DFT results

orthorhombic IrRuNi [Ama2] / DFT-r2SCAN / EFG tensor eigenvalue V$_{zz}$ for Ni: 1.67 ×10²¹ V/m² / EFG asymmetry parameter η at the Ni site: 0.00 / magnitude of the Ni quadrupole coupling constant: 6.53 MHz / highest-frequency Ni NQR line: 3.27 MHz / EFG tensor eigenvalue V$_{zz}$ for Ru: -1.96 ×10²¹ V/m² / EFG asymmetry parameter η at the Ru site: 0.53
tetragonal Sn$_{2}$IrNiMg$_{2}$Li$_{2}$ [P$\bar{4}$m2] / DFT-r2SCAN / CIELAB lightness L*: 69 / CIELAB a*: 4 / yellowness (b*): 8 / C* (CIELAB color): 9